Calculated properties

[hybrid DFT (HSE06)] AlSr3O4F in No. 140: computed electronic band gap = 5.92 eV
[Hartree-Fock] ordered Mg0.2Zn0.8S0.6Se0.4 in No. 160: computed electronic band gap = 9.31 eV
[hybrid DFT (HSE06)] Pd2YLaO5 in No. 6: computed electronic band gap = 2.91 eV
[B1WC] ordered ZnSiSb0.5As1.5 in No. 5: computed electronic band gap = 1.42 eV